compound; case; method; remark; lower bound on the transition state's imaginary frequency [cm-1]
α-cristobalite SiO2(101) with 4.9 single silanols per nm²; "reaction Mg-O-H* + SiMe3(NMe2) → Mg-O-SiMe3* + HNMe2 (next cycle's ligand exchange; following O-H* + MgCp2 → O-Mg(C5H5)* + CpH and then O-Mg(C5H5)* + H2O → O-Mg(OH)* + CpH; the grafted Mg is bonded to two O and one OH of the surface), 1.63 nm² cell"; r²SCAN+rVV10; "the reference surface relaxed to a lower form; the saddle covers only part of the step; the starting fragment isn't quite the equation's; so low a frequency is only rough"; 65